At the hybrid DFT (HSE06) level, a neutral Zn-on-Cd antisite in CdZn3O4 [R-3m] (32-atom cell, from the pure elements) (remark: doubtful: it includes the strain energy of another functional's geometry) shows a formation energy of -0.69 eV.

At the rVV10 level, a neutral Se vacancy (site 8 of 10) in Ta2Nb2MoSe10 [R3m] (45-atom cell, from the pure elements) shows a formation energy of 2.27 eV.

At the hybrid DFT (HSE06) level, neutral antisite Se on the S sublattice (Se(S)) (site 1 of 2) in Ge₇S₂Se₂Te₃ [Cm, No. 8] (56-atom simulation cell, with respect to the elemental phases) (remark: doubtful: it includes the strain energy of another functional's geometry) shows a formation energy of -0.09 eV.

According to mBEEF, a neutral Pt-on-Sn antisite in HfSnPtS6 [P3m1] (36-atom cell, from the pure elements) (remark: doubtful: it includes the strain energy of another functional's geometry) has a formation energy of -0.26 eV.

At the MACE-MPA-0+D3(BJ) (machine-learned potential) level, a neutral H vacancy (site 2 of 2) in Cs2PtH4 [P42/mnm] (28-atom cell, from the pure elements) shows a formation energy of 1.36 eV.

According to MACE-MPA-0 (machine-learned potential), a neutral Se vacancy (site 5 of 7) in Hf3ZrSe7Te [P3m1] (36-atom cell, from the pure elements) (remark: doubtful: it includes the strain energy of another functional's geometry) has a formation energy of 2.81 eV.

According to DFT (r2SCAN), a neutral vacant Ni site (Va(Ni)) (site 3 of 3) in Ni₃Cu [I4/mmm, No. 139] (32-atom host supercell, Ni-rich regime) has a formation energy of 1.51 eV.

At the r2SCAN+rVV10 level, a neutral Li interstitial defect (Liᵢ) in La₂ScFeO₆ [P1̄, No. 2] (30-atom simulation cell, with respect to the elemental phases) (remark: not the ground state; doubtful: it includes the strain energy of another functional's geometry) shows a formation energy of 1.73 eV.

According to rev-vdW-DF2, neutral antisite Ge on the Sn sublattice (Ge(Sn)) in BaSn₂Ge₂ [I4/mmm, No. 139] (25-atom simulation cell, with respect to the elemental phases) (remark: doubtful: it includes the strain energy of another functional's geometry) has a formation energy of -0.03 eV.

According to DFT-LDA, a neutral vacant Cl site (Va(Cl)) in ZrSHCl [R3m, No. 160] (28-atom simulation cell, with respect to the elemental phases) (remark: doubtful: it includes the strain energy of another functional's geometry) has a formation energy of 3.99 eV.

At the rev-vdW-DF2 level, a neutral vacant W site (Va(W)) (site 2 of 2) in TaW₂MoSe₈ [Cm, No. 8] (24-atom simulation cell, with respect to the elemental phases) (remark: doubtful: it includes the strain energy of another functional's geometry) shows a formation energy of 3.18 eV.

According to hybrid DFT (HSE06), neutral antisite vanadium on the Au sublattice in Nb₂VAu₂ [I4/mmm, No. 139] (25-atom simulation cell, with respect to the elemental phases) (remark: doubtful: it includes the strain energy of another functional's geometry) has a formation energy of 1.18 eV.

According to DFT (r2SCAN), a neutral vacant Cu site (Va(Cu)) (site 5 of 5) in LaCu₁₀In [Pmmm, No. 47] (24-atom simulation cell, with respect to the elemental phases) has a formation energy of 1.08 eV.

According to vdW-DF-cx, a neutral vacant O site (Va(O)) (site 3 of 3) in CdZn₅O₆ [P31m, No. 157] (36-atom simulation cell, with respect to the elemental phases) (remark: doubtful: it includes the strain energy of another functional's geometry) has a formation energy of 4.07 eV.

At the DFT-LDA level, a neutral vacant Te site (Va(Te)) (3-fold site) in Al₂Te₃ [I4₁md, No. 109] (40-atom host supercell, Te-rich regime) shows a formation energy of 2.37 eV.

At the DFT (r2SCAN) level, neutral antisite As on the Se sublattice (As(Se)) (site 1 of 2) in Sc₅AsSe₄ [Immm, No. 71] (30-atom simulation cell, with respect to the elemental phases) shows a formation energy of 0.19 eV.